compound; system; functional; remark; passivation reaction energy (negative if exothermic) exchanging atoms with N2 molecules and graphite (Fermi level at mid-gap of 4H-SiC) [eV]
C DB (three Si back bonds) with the DB atom replaced by N near the interface of SiO2 on the (0001) and (000-1) faces of 4H-SiC; 1.0 Å from the SiO2/4H-SiC(000-1) C-face interface (interface 2), on the 4H-SiC side; HISS; "one site in one model; not checked against measurements"; -3.31